absorbed moisture (a single H2O, molecular or as two -OH groups) in InGaZnO₄ quenched to the amorphous state at 3 K/ps / HSE (remark: a learned potential made the glass; not checked against measurements, and a related check on crystals missed) / standard deviation over sites beside voids of the energy as two hydroxyls less that as the whole molecule: 0.44 eV